Simulation summary

According to r2SCAN, MgZr2Ni (P4mm) has a ⟨V_Bader⟩(Mg) of 8.1 Å3, a ⟨V_Bader⟩(Zr) of 22.4 Å3 and a ⟨V_Bader⟩(Ni) of 24.1 Å3.

At the r2SCAN+rVV10 level, ZrSe2 (R-3m) shows a slope of Eg versus pressure of -118 meV/GPa, a calculated V(dE_g/dV) of 3.17 eV, a calculated logarithmic volume derivative of the minimum direct bandgap of 0.76 eV and a bulk modulus of elasticity of 26.8 GPa.

At the r2SCAN+rVV10 shifted to the HSE06 gap level, Cs3KNp2Te6 (C2/m) shows a calculated energy difference ΔE (absorption onset minus band gap) of 0.12 eV, a direct optical absorption onset E_onset at 10 μm⁻¹ of 2.05 eV, an α at 589 nm (direct transitions only) of 12 per μm and a photovoltaic efficiency limit of a 0.5 μm film from direct optical transitions of 25.7 %.

According to r2SCAN+rVV10, Cs4PbGe3Br12 (Im-3m) has a Ge quadrupolar asymmetry parameter ηQ of 0.00, an absolute value of the nuclear quadrupole coupling constant of germanium of 9.24 MHz and a highest pure quadrupole resonance frequency of germanium of 1.54 MHz.

According to r2SCAN+U, MgGe4V2O12 (P1) has a rigidity modulus of 45.6 GPa, a tensile modulus of 120 GPa, a Poisson's ratio σ of 0.32, a density of 4.43 g/cm3, a bulk modulus of elasticity of 101 GPa and a Ranganathan–Ostoja-Starzewski anisotropy index of 3.1.

At the r2SCAN+rVV10 level, C15H14N2OS2 (P-1) shows a distance to the convex hull of 176 meV atom⁻¹, an E_coh of 4.99 eV/atom and a density of 1.44 g/cm3.

At the r2SCAN level, Zr5Mn (P4/mmm) shows a site-averaged Mn spin moment (incl. induced contributions) of 3.38 μB.

At the r2SCAN+rVV10 level, CaLaAuTe3 (Cmcm) shows a Te 5s-band center vs. VBM (occupied states) of -10.96 eV, a Te 5p electron count per atom (filled states) of 4.7 and a Te 5p-band center vs. VBM (occupied states) of -2.41 eV.